Calculated properties

1. reaction Rh(acac)3(g) + 69/2 H2O2(g) → Rh(s) + 15 CO2(g) + 45 H2O(g), acac: acetylacetonate: RPBE//rev-vdW-DF2 (remark: this method missed its lab check, putting depositions too far uphill) reaction energy from total electronic energies -109.83 eV, thermodynamic driving force as ΔG of reaction at 200 °C, each gas at 1 bar -126.76 eV, thermodynamic driving force as ΔG of reaction at 300 °C, each gas at 1 bar -130.09 eV, thermodynamic driving force as ΔG of reaction at 400 °C, each gas at 1 bar -133.33 eV
2. reaction Mo(s) + MoO2Br2(g) → MoBr2(s) + MoO2(s): RPBE//rev-vdW-DF2 (remark: this method missed its lab check, putting depositions too far uphill) reaction energy from total electronic energies -0.66 eV, thermodynamic driving force as ΔG of reaction at 200 °C, each gas at 1 bar 0.54 eV, thermodynamic driving force as ΔG of reaction at 300 °C, each gas at 1 bar 0.78 eV, thermodynamic driving force as ΔG of reaction at 400 °C, each gas at 1 bar 1.01 eV
3. reaction Ru(Me-amd)2(CO)2(g) + 8 O3(g) → Ru(s) + 4 CO2(g) + 4 HCN(g) + 2 CO(g) + 7 H2(g) + 8 O2(g), Me-amd: N,N'-dimethylacetamidinate: optB88-vdW//rev-vdW-DF2 (remark: this method missed its lab check, putting depositions too far uphill) reaction energy from total electronic energies -17.53 eV, thermodynamic driving force as ΔG of reaction at 200 °C, each gas at 1 bar -29.66 eV, thermodynamic driving force as ΔG of reaction at 300 °C, each gas at 1 bar -31.84 eV, thermodynamic driving force as ΔG of reaction at 400 °C, each gas at 1 bar -34.00 eV
4. reaction 1/3 Al(C2H5)3(g) + IrCl(CO)3(g) → Ir(s) + 1/3 AlCl3(g) + 1/2 C2H4(g) + 1/2 C2H6(g) + 3 CO(g): r2SCAN+rVV10//rev-vdW-DF2 (remark: this method missed its lab check, putting depositions too far uphill) reaction energy from total electronic energies 1.06 eV, thermodynamic driving force as ΔG of reaction at 200 °C, each gas at 1 bar -1.01 eV, thermodynamic driving force as ΔG of reaction at 300 °C, each gas at 1 bar -1.41 eV, thermodynamic driving force as ΔG of reaction at 400 °C, each gas at 1 bar -1.80 eV
5. reaction 2 Ni(CH2CHCH2)Cp(g) + SiH2Cl2(g) → Ni2Si(s) + 2 CpH(g) + 2 CH2CCH2(g) + 2 HCl(g): RPBE//rev-vdW-DF2 (remark: this method missed its lab check, putting depositions too far uphill) reaction energy from total electronic energies 1.30 eV, thermodynamic driving force as ΔG of reaction at 200 °C, each gas at 1 bar -1.06 eV, thermodynamic driving force as ΔG of reaction at 300 °C, each gas at 1 bar -1.51 eV, thermodynamic driving force as ΔG of reaction at 400 °C, each gas at 1 bar -1.95 eV
6. reaction [RuCl2(CO)3]2(g) + 5/3 Si3H8(g) → Ru2Si3(s) + 2 SiCl2(g) + 6 CO(g) + 20/3 H2(g): r2SCAN+rVV10//rev-vdW-DF2 (remark: this method missed its lab check, putting depositions too far uphill) reaction energy from total electronic energies 3.14 eV, thermodynamic driving force as ΔG of reaction at 200 °C, each gas at 1 bar -4.94 eV, thermodynamic driving force as ΔG of reaction at 300 °C, each gas at 1 bar -6.46 eV, thermodynamic driving force as ΔG of reaction at 400 °C, each gas at 1 bar -7.97 eV
7. the reaction 4 Al(C2H5)3(g) + TiCl4(g) → Ti(s) + 4 Al(C2H5)2Cl(g) + 4 C2H4(g) + 2 H2(g): r2SCAN+rVV10//rev-vdW-DF2 (remark: this method missed its lab check, putting depositions too far uphill) reaction energy from total electronic energies 4.04 eV, thermodynamic driving force as ΔG of reaction at 200 °C, each gas at 1 bar 0.22 eV, thermodynamic driving force as ΔG of reaction at 300 °C, each gas at 1 bar -0.46 eV, thermodynamic driving force as ΔG of reaction at 400 °C, each gas at 1 bar -1.14 eV
8. reaction Pt(MeCp)(CH3)3(g) + SiH3CH3(g) → PtSi(s) + cyclo[C(CH2)CHCHCHCH](g) + 2 C2H4(g) + 4 H2(g): r2SCAN+rVV10//rev-vdW-DF2 (remark: this method missed its lab check, putting depositions too far uphill) reaction energy from total electronic energies 1.47 eV, thermodynamic driving force as ΔG of reaction at 200 °C, each gas at 1 bar -2.06 eV, thermodynamic driving force as ΔG of reaction at 300 °C, each gas at 1 bar -2.66 eV, thermodynamic driving force as ΔG of reaction at 400 °C, each gas at 1 bar -3.27 eV
9. reaction MoO2I2(g) + 2 NH3(g) → Mo(s) + N2(g) + 2 H2O(g) + 2 HI(g): RPBE//rev-vdW-DF2 (remark: this method missed its lab check, putting depositions too far uphill) reaction energy from total electronic energies 2.43 eV, thermodynamic driving force as ΔG of reaction at 200 °C, each gas at 1 bar 0.89 eV, thermodynamic driving force as ΔG of reaction at 300 °C, each gas at 1 bar 0.63 eV, thermodynamic driving force as ΔG of reaction at 400 °C, each gas at 1 bar 0.37 eV
10. the reaction Ni(CH2CHCH2)Cp(g) + 5 Al(CH3)3(g) → NiAl3(s) + 2 AlCp(g) + 13/2 C2H2(g) + 16 H2(g): RPBE//rev-vdW-DF2 (remark: this method missed its lab check, putting depositions too far uphill) reaction energy from total electronic energies 21.19 eV, thermodynamic driving force as ΔG of reaction at 200 °C, each gas at 1 bar 8.42 eV, thermodynamic driving force as ΔG of reaction at 300 °C, each gas at 1 bar 6.38 eV, thermodynamic driving force as ΔG of reaction at 400 °C, each gas at 1 bar 4.31 eV
11. reaction ScCp2Cl(g) + 12 Al(CH3)2Cl(g) → Al3Sc(s) + 2 AlCp(g) + 6 Al(CH3)Cl2(g) + AlCl(g) + 18 CH3(g): r2SCAN+rVV10//rev-vdW-DF2 (remark: this method missed its lab check, putting depositions too far uphill) reaction energy from total electronic energies 35.68 eV, thermodynamic driving force as ΔG of reaction at 200 °C, each gas at 1 bar 25.38 eV, thermodynamic driving force as ΔG of reaction at 300 °C, each gas at 1 bar 23.59 eV, thermodynamic driving force as ΔG of reaction at 400 °C, each gas at 1 bar 21.82 eV
12. the reaction RhCp(CO)2(g) + AlI3(g) + 1/2 H2(g) → RhAl(s) + CpH(g) + 2 CO(g) + 3/2 I2(g): r2SCAN+rVV10//rev-vdW-DF2 (remark: this method missed its lab check, putting depositions too far uphill) reaction energy from total electronic energies 2.13 eV, thermodynamic driving force as ΔG of reaction at 200 °C, each gas at 1 bar 0.85 eV, thermodynamic driving force as ΔG of reaction at 300 °C, each gas at 1 bar 0.60 eV, thermodynamic driving force as ΔG of reaction at 400 °C, each gas at 1 bar 0.35 eV
13. the reaction Ti(CH3CH(CH3)O)4(g) + 5 Al(CH3)3(g) → TiAl(s) + 4 Al(CH3CH(CH3)O)(CH3)2(g) + 7/3 CH3CCH(g) + 35/6 H2(g): rev-vdW-DF2 (remark: this method missed its lab check, putting depositions too far uphill) reaction energy from total electronic energies 6.58 eV, thermodynamic driving force as ΔG of reaction at 200 °C, each gas at 1 bar 2.29 eV, thermodynamic driving force as ΔG of reaction at 300 °C, each gas at 1 bar 1.59 eV, thermodynamic driving force as ΔG of reaction at 400 °C, each gas at 1 bar 0.89 eV
14. reaction W(C6H6)2(g) + 5 SiH2I2(g) → WSi2(s) + 3 SiI2(g) + 6 C2H2(g) + 3 H2(g) + 4 HI(g): r2SCAN+rVV10//rev-vdW-DF2 (remark: this method missed its lab check, putting depositions too far uphill) reaction energy from total electronic energies 18.53 eV, thermodynamic driving force as ΔG of reaction at 200 °C, each gas at 1 bar 10.41 eV, thermodynamic driving force as ΔG of reaction at 300 °C, each gas at 1 bar 8.91 eV, thermodynamic driving force as ΔG of reaction at 400 °C, each gas at 1 bar 7.39 eV
15. reaction NbBr5(g) + 2 SiCl4(g) + 13/2 H2(g) → NbSi2(s) + 5 HBr(g) + 8 HCl(g): optB88-vdW//rev-vdW-DF2 (remark: this method missed its lab check, putting depositions too far uphill) reaction energy from total electronic energies 8.90 eV, thermodynamic driving force as ΔG of reaction at 200 °C, each gas at 1 bar 6.17 eV, thermodynamic driving force as ΔG of reaction at 300 °C, each gas at 1 bar 5.61 eV, thermodynamic driving force as ΔG of reaction at 400 °C, each gas at 1 bar 5.07 eV
16. reaction Ni(iPr-amd)2(g) + SiH3N(CH3)2(g) → NiSi(s) + 2 CH3CH(CH3)NCHCH3(g) + 2/3 CH2CCH2(g) + CH3NCH2(g) + 2 CH3CN(g) + 11/3 H2(g), iPr-amd: N,N'-diisopropylacetamidinate: rev-vdW-DF2 (remark: this method missed its lab check, putting depositions too far uphill) reaction energy from total electronic energies 4.27 eV, thermodynamic driving force as ΔG of reaction at 200 °C, each gas at 1 bar -2.03 eV, thermodynamic driving force as ΔG of reaction at 300 °C, each gas at 1 bar -3.13 eV, thermodynamic driving force as ΔG of reaction at 400 °C, each gas at 1 bar -4.24 eV